Calculated properties

Calculations on a 180° domain wall of (100) orientation in HfO$_2$ in its polar orthorhombic Pca2_1 structure (tetragonal mode keeps its sign, polar-layer registry maintained, lattice strain of -1.5% in a and 0% in b, normal to the polar direction) with DFT (r2SCAN) (remark: not checked against measurements) yield a wall energy of 248.8 mJ/m², a barrier for the whole wall to move one step (with oxygen staying in its cation tetrahedron) of 102.7 mJ/m² and a change in polarization across the wall (with oxygen staying in its cation tetrahedron) of 109.4 μC/cm².
Calculations on a 180° domain wall of (100) orientation in ZrO$_2$ in its polar orthorhombic Pca2_1 structure (tetragonal mode keeps its sign, polar-layer registry maintained, lattice strain of 0% in a and +3% in b, normal to the polar direction) with r²SCAN+rVV10 (remark: not checked against measurements) yield a wall energy of 160.9 mJ/m², a barrier for the whole wall to move one step (with oxygen staying in its cation tetrahedron) of 75.6 mJ/m², a field that removes the barrier for the whole wall to move at 0 K (with oxygen staying in its cation tetrahedron) of 8.5 MV/cm, a change in polarization across the wall (with oxygen staying in its cation tetrahedron) of 97.5 μC/cm² and an expansion across the wall of 4 pm.